Calculated properties

With rev-vdW-DF2, we obtain for a (10-10) film of Ti4Nb3Pt2 (about 8 Å thick (on the ordered crystal's own axes), with Au for the outermost Pt) a density of states N(E) averaged over approximately E<sub>F</sub> ± 0.2 eV of 1.111 states/eV per atom. With HSE06, we obtain for the (010) surface of SrPd2Sb [Pnma] (10.6 Å film) a density of states N(E) averaged over approximately E<sub>F</sub> ± 0.2 eV of 0.233 states/eV per atom. Calculations on the (100) surface of BaPdP [I41md] (8.7 Å film) with r2SCAN+SOC yield a density of states N(E) averaged over approximately E<sub>F</sub> ± 0.2 eV of 0.683 states/eV per atom. With r2SCAN+D3(BJ), we obtain for MnCoS2 [P-4m2] a density of states N(E) averaged over approximately E<sub>F</sub> ± 0.2 eV of 0.584 states/eV per atom and a mean Fermi speed of 2.405 10⁵ m/s. With PBEsol, we obtain for the (1 1 0) surface plane of Mn<sub>3</sub>Fe<sub>3</sub>Ni<sub>4</sub> [No. 123] (3.5 Å film) a density of states N(E) averaged over approximately E<sub>F</sub> ± 0.2 eV of 0.963 states/eV per atom, a spin polarisation of the electronic states near the Fermi level of -43.40 % and a maximum local spin moment of 3.709 μ_B. Calculations on the (11-20) surface of Hf3TiBi2P2 [P3m1] (7.5 Å film) with HSE06 yield a density of states N(E) averaged over approximately E<sub>F</sub> ± 0.2 eV of 0.474 states/eV per atom. Calculations on BaLa2Co [P-3m1] with HSE06 yield a density of states N(E) averaged over approximately E<sub>F</sub> ± 0.2 eV of 0.889 states/eV per atom and a mean Fermi speed of 3.080 10⁵ m/s. Calculations on the (1 1 0) surface plane of V<sub>2</sub>MoMn [No. 225] (10.4 Å film) with r²SCAN yield a density of states N(E) averaged over approximately E<sub>F</sub> ± 0.2 eV of 0.865 states/eV per atom. With vdW-DF, we obtain for a slab cut parallel to the (110) plane of CaLaCuGa (about 10 Å thick, with Sr for the outermost Ca) a density of states N(E) averaged over approximately E<sub>F</sub> ± 0.2 eV of 0.632 states/eV per atom. Calculations on Ag<sub>5</sub>In<sub>4</sub> [No. 2] with optPBE-vdW yield a density of states N(E) averaged over approximately E<sub>F</sub> ± 0.2 eV of 0.324 states/eV per atom. With HSEsol, we obtain for the (11-20) surface of Au3In3Sb [R-3] (8.3 Å film) (remark: doubtful) a density of states N(E) averaged over approximately E<sub>F</sub> ± 0.2 eV of 0.297 states/eV per atom. Calculations on a (100) film of Ta3V2C5 (about 9 Å thick ({211} on the underlying cubic axes), with Hf for the outermost Ta) with PBEsol yield a density of states N(E) averaged over approximately E<sub>F</sub> ± 0.2 eV of 0.509 states/eV per atom. Calculations on the (110) surface of MoIr3Al2 [P4/mmm] (12.2 Å film) with r²SCAN yield a density of states N(E) averaged over approximately E<sub>F</sub> ± 0.2 eV of 0.485 states/eV per atom. With optB86b-vdW, we obtain for the (1 1 0) surface plane of Rh<sub>2</sub>ZnGe [No. 225] (10.6 Å film) a density of states N(E) averaged over approximately E<sub>F</sub> ± 0.2 eV of 0.387 states/eV per atom. Calculations on the (1 0 0) surface plane of Sn<sub>2</sub>HgBi<sub>2</sub> [No. 2] (8.8 Å film) with HSE06 (remark: doubtful) yield a density of states N(E) averaged over approximately E<sub>F</sub> ± 0.2 eV of 0.367 states/eV per atom. With HISS, we obtain for the (101) surface of W4Pt5Cu [P4/mmm] (10.8 Å film) a density of states N(E) averaged over approximately E<sub>F</sub> ± 0.2 eV of 0.451 states/eV per atom. With HSE12s, we obtain for Sc3Pd7 [C2/m] a density of states N(E) averaged over approximately E<sub>F</sub> ± 0.2 eV of 0.262 states/eV per atom. With HSE06, we obtain for CoPtNi<sub>2</sub> [No. 99] a density of states N(E) averaged over approximately E<sub>F</sub> ± 0.2 eV of 0.426 states/eV per atom, a spin polarisation of the electronic states near the Fermi level of -47.51 % and a maximum local spin moment of 2.203 μ_B. Calculations on the (11-20) surface plane of Sc<sub>4</sub>SnC<sub>2</sub>Se [No. 187] (8.5 Å film) with PBEsol (remark: doubtful) yield a density of states N(E) averaged over approximately E<sub>F</sub> ± 0.2 eV of 0.190 states/eV per atom. Calculations on the (1 1 0) surface plane of WSnS<sub>3</sub>Se [No. 44] (10.2 Å film) with PBEsol yield a density of states N(E) averaged over approximately E<sub>F</sub> ± 0.2 eV of 0.407 states/eV per atom. With r2SCAN+SOC, we obtain for the (11-20) surface plane of Sc<sub>2</sub>BiS [No. 166] (7.6 Å film) a density of states N(E) averaged over approximately E<sub>F</sub> ± 0.2 eV of 0.550 states/eV per atom. With r²SCAN, we obtain for the (1 0 0) surface plane of CoPtCu<sub>2</sub> [No. 119] (7.4 Å film) (remark: doubtful) a density of states N(E) averaged over approximately E<sub>F</sub> ± 0.2 eV of 0.453 states/eV per atom and a spin polarisation of the electronic states near the Fermi level of -44.05 %. Calculations on the (1 0 0) surface plane of Ca<sub>3</sub>Cu<sub>2</sub>Al<sub>7</sub> [No. 12] (13.5 Å film) with PBEsol yield a density of states N(E) averaged over approximately E<sub>F</sub> ± 0.2 eV of 0.474 states/eV per atom. With rev-vdW-DF2, we obtain for the (0 0 1) surface plane of Ta<sub>9</sub>Nb<sub>2</sub> [No. 12] (10.9 Å film) a density of states N(E) averaged over approximately E<sub>F</sub> ± 0.2 eV of 1.319 states/eV per atom. Calculations on the (1 0 0) surface plane of Cu<sub>5</sub>Sn [No. 65] (5.7 Å film) with r2SCAN+SOC yield a density of states N(E) averaged over approximately E<sub>F</sub> ± 0.2 eV of 0.348 states/eV per atom. Calculations on Hf<sub>2</sub>CoNi<sub>6</sub> [No. 12] with PBEsol yield a density of states N(E) averaged over approximately E<sub>F</sub> ± 0.2 eV of 1.027 states/eV per atom, a spin polarisation of the electronic states near the Fermi level of -9.86 %, a Hill-averaged shear modulus G<sub>H</sub> of 90.11 GPa, an E<sub>VRH</sub> of 236.7 GPa, a maximum local spin moment of 0.284 μ_B and a Hill-averaged Poisson ratio of 0.314. With HSE06, we obtain for the (10-10) surface plane of Nb<sub>6</sub>CN<sub>2</sub> [No. 162] (13.8 Å film) a density of states N(E) averaged over approximately E<sub>F</sub> ± 0.2 eV of 0.462 states/eV per atom. Calculations on a slab cut parallel to the (110) plane of Mn<sub>2</sub>CoZn (about 8 Å thick, with Mg for the outermost Zn) with r²SCAN yield a density of states N(E) averaged over approximately E<sub>F</sub> ± 0.2 eV of 0.557 states/eV per atom, a spin polarisation of the electronic states near the Fermi level of -34.12 % and a maximum local spin moment of 3.847 μ_B. Calculations on the (110) surface of FeIrCo4 [Pmmm] (4.1 Å film) with HSEsol (remark: not the ground state) yield a density of states N(E) averaged over approximately E<sub>F</sub> ± 0.2 eV of 0.295 states/eV per atom, a spin polarisation of the electronic states near the Fermi level of -41.73 % and a maximum local spin moment of 3.293 μ_B. Calculations on Y5PtAu4 [P4/mmm] with vdW-DF3-opt2 yield a density of states N(E) averaged over approximately E<sub>F</sub> ± 0.2 eV of 0.634 states/eV per atom. With PBEsol, we obtain for Ta<sub>5</sub>Mn<sub>4</sub>Fe [No. 123] a density of states N(E) averaged over approximately E<sub>F</sub> ± 0.2 eV of 0.389 states/eV per atom, a spin polarisation of the electronic states near the Fermi level of 40.59 %, a Hill-averaged shear modulus G<sub>H</sub> of 109.2 GPa, an E<sub>VRH</sub> of 286.8 GPa, a c<sub>11</sub> of 476.0 GPa and a c<sub>12</sub> of 145.4 GPa. Calculations on the (1 0 1) surface plane of W<sub>2</sub>Mo<sub>5</sub> [No. 139] (9.3 Å film) with vdW-DF3-opt1 (remark: doubtful) yield a density of states N(E) averaged over approximately E<sub>F</sub> ± 0.2 eV of 0.821 states/eV per atom.